1. NiGeO2 (P21): r²SCAN+U crystallographic density Dx 4.55 g/cm^3, energy above the lowest-energy combination of other phases 328 meV atom⁻¹
2. Cs2HfO3 (Cmcm): HSE06 calculated direct band gap 5.40 eV, crystallographic density Dx 6.27 g/cm^3, energy above the lowest-energy combination of other phases -59 meV atom⁻¹